DFT results

According to AM05, an Au substitutional on Cu (Au_Cu) (4-fold site) in tetragonal Ca2MgCu3As4 [P-4m2] (1 in 12) (remark: doubtful: it includes the strain energy of another functional's geometry) has a substitution energy of -0.26 eV.

According to PBEsol, a Sb substitutional on P (Sb_P) (next to 4 Cu and 3 Zr) in triclinic Zr2Cu2P3 [P-1] (1 in 12) has a substitution energy of 1.92 eV.